Calculated properties

SrSc4Pd5 in P4/mmm by DFT-r2SCAN -> strontium 4d density of states at the Fermi energy per eV per strontium atom 0.64, scandium 3d density of states at the Fermi energy per eV per scandium atom 0.64, palladium 4d density of states at the Fermi energy per eV per palladium atom 0.13
Ni15PtAl4 in P4/mmm by DFT-r2SCAN -> nickel 3d density of states at the Fermi energy per eV per nickel atom 0.83, platinum 5d density of states at the Fermi energy per eV per platinum atom 1.10, aluminum 3p density of states at the Fermi energy per eV per aluminum atom 0.14
Na3Cr2USe6 in C2/m by DFT-r2SCAN -> chromium 3d density of states at the Fermi energy per eV per chromium atom 0.16, uranium 6d density of states at the Fermi energy per eV per uranium atom 0.025, uranium 5f density of states at the Fermi energy per eV per uranium atom 0.35, selenium 4p density of states at the Fermi energy per eV per selenium atom 0.045
La3CoAl3Sn2 in P-62m by DFT-r2SCAN -> lanthanum 5d density of states at the Fermi energy per eV per lanthanum atom 0.57, lanthanum 4f density of states at the Fermi energy per eV per lanthanum atom 0.048, cobalt 3d density of states at the Fermi energy per eV per cobalt atom 0.65, aluminum 3p density of states at the Fermi energy per eV per aluminum atom 0.18, tin 5s density of states at the Fermi energy per eV per tin atom 0.012, tin 5p density of states at the Fermi energy per eV per tin atom 0.18
LaNi2Ga in R-3m by DFT-r2SCAN -> lanthanum 5d density of states at the Fermi energy per eV per lanthanum atom 0.63, lanthanum 4f density of states at the Fermi energy per eV per lanthanum atom 0.094, nickel 3d density of states at the Fermi energy per eV per nickel atom 0.50, gallium 4s density of states at the Fermi energy per eV per gallium atom 0.024, gallium 4p density of states at the Fermi energy per eV per gallium atom 0.63
calcium disilicide (CaSi2) in P63mc by DFT-r2SCAN -> calcium 3d density of states at the Fermi energy per eV per calcium atom 0.15, silicon 3p density of states at the Fermi energy per eV per silicon atom 0.065
Ti10PtSb5 in I422 by DFT-r2SCAN -> titanium 3d density of states at the Fermi energy per eV per titanium atom 0.87, platinum 5d density of states at the Fermi energy per eV per platinum atom 0.24, antimony 5s density of states at the Fermi energy per eV per antimony atom 0.008, antimony 5p density of states at the Fermi energy per eV per antimony atom 0.055
Ca2YAl in P4mm by DFT-r2SCAN -> calcium 3d density of states at the Fermi energy per eV per calcium atom 0.44, yttrium 4d density of states at the Fermi energy per eV per yttrium atom 0.97, aluminum 3p density of states at the Fermi energy per eV per aluminum atom 0.29
YCoZn11 in C2/m by DFT-r2SCAN -> yttrium 4d density of states at the Fermi energy per eV per yttrium atom 0.81, cobalt 3d density of states at the Fermi energy per eV per cobalt atom 1.30, zinc 3d density of states at the Fermi energy per eV per zinc atom 0.009
BaSc2As2 in I4/mmm by r2SCAN+rVV10 -> barium 5d density of states at the Fermi energy per eV per barium atom 0.25, scandium 3d density of states at the Fermi energy per eV per scandium atom 0.69, arsenic 4s density of states at the Fermi energy per eV per arsenic atom 0.004, arsenic 4p density of states at the Fermi energy per eV per arsenic atom 0.053
Sr3Pt4Sb4 in Immm by r2SCAN+rVV10 -> strontium 4d density of states at the Fermi energy per eV per strontium atom 0.32, platinum 5d density of states at the Fermi energy per eV per platinum atom 0.36, antimony 5s density of states at the Fermi energy per eV per antimony atom 0.052, antimony 5p density of states at the Fermi energy per eV per antimony atom 0.49
ZnIn3Sn in P21/c by DFT-r2SCAN -> zinc 3d density of states at the Fermi energy per eV per zinc atom 0.009, indium 5s density of states at the Fermi energy per eV per indium atom 0.11, indium 5p density of states at the Fermi energy per eV per indium atom 0.33, tin 5s density of states at the Fermi energy per eV per tin atom 0.083, tin 5p density of states at the Fermi energy per eV per tin atom 0.40
NiCu4Au5 in P4/mmm by DFT-r2SCAN -> nickel 3d density of states at the Fermi energy per eV per nickel atom 0.98, copper 3d density of states at the Fermi energy per eV per copper atom 0.096, gold 5d density of states at the Fermi energy per eV per gold atom 0.096
Zr2Ni6Al in P-3m1 by DFT-r2SCAN -> zirconium 4d density of states at the Fermi energy per eV per zirconium atom 0.59, nickel 3d density of states at the Fermi energy per eV per nickel atom 0.37, aluminum 3p density of states at the Fermi energy per eV per aluminum atom 0.24
CaMgAg4Ga2 in R-3m by DFT-r2SCAN -> calcium 3d density of states at the Fermi energy per eV per calcium atom 0.41, silver 4d density of states at the Fermi energy per eV per silver atom 0.050, gallium 4s density of states at the Fermi energy per eV per gallium atom 0.058, gallium 4p density of states at the Fermi energy per eV per gallium atom 0.62
Y6CP2Te3 in C2/m by DFT-r2SCAN -> yttrium 4d density of states at the Fermi energy per eV per yttrium atom 0.56, carbon 2p density of states at the Fermi energy per eV per carbon atom 0.068, phosphorus 3p density of states at the Fermi energy per eV per phosphorus atom 0.054, tellurium 5s density of states at the Fermi energy per eV per tellurium atom 0.004, tellurium 5p density of states at the Fermi energy per eV per tellurium atom 0.076
La3Ir8Sn in R3m by DFT-r2SCAN -> lanthanum 5d density of states at the Fermi energy per eV per lanthanum atom 0.33, lanthanum 4f density of states at the Fermi energy per eV per lanthanum atom 0.061, iridium 5d density of states at the Fermi energy per eV per iridium atom 1.20, tin 5s density of states at the Fermi energy per eV per tin atom 0.074, tin 5p density of states at the Fermi energy per eV per tin atom 0.19
Ca3PtAu2 in Cmmm by DFT-r2SCAN -> calcium 3d density of states at the Fermi energy per eV per calcium atom 0.56, platinum 5d density of states at the Fermi energy per eV per platinum atom 0.10, gold 5d density of states at the Fermi energy per eV per gold atom 0.037
La3Rh7Ir2 in R-3m by DFT-r2SCAN -> lanthanum 5d density of states at the Fermi energy per eV per lanthanum atom 0.34, lanthanum 4f density of states at the Fermi energy per eV per lanthanum atom 0.066, rhodium 4d density of states at the Fermi energy per eV per rhodium atom 0.97, iridium 5d density of states at the Fermi energy per eV per iridium atom 1.58
Sr2IrGa6 in P-3m1 by DFT-r2SCAN -> strontium 4d density of states at the Fermi energy per eV per strontium atom 0.22, iridium 5d density of states at the Fermi energy per eV per iridium atom 0.42, gallium 4s density of states at the Fermi energy per eV per gallium atom 0.049, gallium 4p density of states at the Fermi energy per eV per gallium atom 0.27
SrCaIrO6 in P-31c by DFT-r2SCAN -> strontium 4d density of states at the Fermi energy per eV per strontium atom 0.13, calcium 3d density of states at the Fermi energy per eV per calcium atom 0.081, iridium 5d density of states at the Fermi energy per eV per iridium atom 1.60, oxygen 2p density of states at the Fermi energy per eV per oxygen atom 0.46
Sc4Rh7Ge6 in Im-3m by DFT-r2SCAN -> scandium 3d density of states at the Fermi energy per eV per scandium atom 0.55, rhodium 4d density of states at the Fermi energy per eV per rhodium atom 0.41, germanium 4s density of states at the Fermi energy per eV per germanium atom 0.026, germanium 4p density of states at the Fermi energy per eV per germanium atom 0.25
LaRh6GeSb3 in P-6m2 by DFT-r2SCAN -> antimony 5p density of states at the Fermi energy per eV per antimony atom 0.30
Pd2PtSb4 in C2/m by DFT-r2SCAN -> palladium 4d density of states at the Fermi energy per eV per palladium atom 0.18, platinum 5d density of states at the Fermi energy per eV per platinum atom 0.23, antimony 5s density of states at the Fermi energy per eV per antimony atom 0.055, antimony 5p density of states at the Fermi energy per eV per antimony atom 0.37